## manganese substituting for Si at the Σ3 (112)[1-10] symmetric tilt grain boundary in fluorite CoSi2, with 0.96 solute atoms per square nanometre
DFT-PBEsol results
magnetic moment of the Mn solute: 2.63 μB